DFT results

V<sub>Te</sub>[0] (3-fold site) in a sheet of Te<sub>2</sub>Se (48-atom supercell, Se-rich conditions) was studied in HSE06 (remark: doubtful: the cells may differ in a second way, such as a distortion that only some of them made, so their differences needn't come from the stated change), where its formation energy equals 0.3 eV.

Within r2SCAN, the (001) TiCoP surface (No. 62) (10.2 Å thick film) is found to have a calculated band gap of 0.0 eV.

Pb<sub>In</sub> in Ba<sub>4</sub>ZnIn<sub>2</sub> (No. 139) (1/8 substitution) was studied in r2SCAN+SOC (remark: doubtful: it includes the strain energy of another functional's geometry), where its substitution energy equals -0.7 eV.

V<sub>S</sub>[0] (next to 3 W) in TaWS<sub>4</sub> (No. 187) (24-atom supercell) was studied in r2SCAN+D3(BJ), where its mean outward shift of the defect site's first shell of neighbours equals -0.032 Å and its largest shift of a host atom equals 0.036 Å.

La<sub>2</sub>GaTe (No. 63) was studied in r2SCAN+SOC, where its density of states within about 0.4 eV of the Fermi level equals 0.704 states/eV per atom.

Pd<sub>9</sub>GaSn<sub>2</sub> (No. 123) was studied in optB88-vdW, where its formation energy equals -0.4 eV/atom.

Pd<sub>3</sub>Ni<sub>7</sub> (No. 12) was studied in PBEsol, where its lowest optical phonon at the zone centre (negative if imaginary) equals 97.14 cm⁻¹.

Within LDA, AgInTeS (No. 24) (remark: doubtful: it includes the strain energy of another functional's geometry) is found to have an energy of mixing from AgInTe2 and AgInS2 in the I-42d structure of 32.77 meV/atom.

Li<sub>3</sub>IrO<sub>4</sub> (No. 2) was studied in HSE06 (remark: doubtful), where its calculated widest gap near the Fermi level equals 2.043 eV.

Within r2SCAN+D3(BJ), HfTiZrS3Se3 (R3) is found to have a mean electron effective mass of 0.66 m_e.

the (100) GaAl<sub>4</sub>As<sub>5</sub> surface (No. 119) (6.0 Å thick film) was studied in vdW-DF3-opt2 (remark: doubtful: it includes the strain energy of another functional's geometry), where its surface energy equals 0.9 J/m2.

Fe<sub>6</sub>Co<sub>2</sub>PdPtNi<sub>6</sub> (No. 42) was studied in PET-OMat-S (machine-learned potential), where its formation energy equals -0.1 eV/atom.

Within r2SCAN, Sc<sub>Zr</sub> (18-fold site) in Zr<sub>2</sub>Co<sub>12</sub>P<sub>7</sub> (No. 174) (1/4 substitution) is found to have a substitution energy of -0.1 eV.

Within PBEsol, Sn<sub>In</sub>[0] (site 3 of 4) in In<sub>9</sub>Sn<sub>2</sub>Bi (No. 123) (24-atom supercell) is found to have a density of states within about 0.4 eV of the Fermi level of 0.506 states/eV per atom.

Within PBEsol, Si<sub>P</sub> in chalcopyrite zinc tin diphosphide (No. 122) (1/16 substitution) is found to have a calculated widest gap near the Fermi level of 0.546 eV and a calculated gap between filled and empty levels of 0.000 eV. In the lab, undoped ZnSnP2 (chalcopyrite, I-42d) shows a band gap of 1.45 eV.

the (001) LaIrO<sub>4</sub> surface (No. 14) (7.4 Å thick film) was studied in r2SCAN+rVV10, where its surface energy equals 1.2 J/m2.